## yttria [Ia-3, #206], cubic bixbyite, relaxed uniaxial tension in the [110] direction
DFT (r2SCAN) results
separation of the yttrium–oxygen neighbours most extended by the load at 0% applied tensile strain: 2.248 angstrom
separation of the yttrium–oxygen neighbours most extended by the load at 1% applied tensile strain: 2.262 angstrom
separation of the yttrium–oxygen neighbours most extended by the load at 2.5% applied tensile strain: 2.284 angstrom
separation of the yttrium–oxygen neighbours most extended by the load at 5% applied tensile strain: 2.324 angstrom
separation of the yttrium–oxygen neighbours most extended by the load at 7.5% applied tensile strain: 2.370 angstrom
separation of the yttrium–oxygen neighbours most extended by the load at 10% applied tensile strain: 2.427 angstrom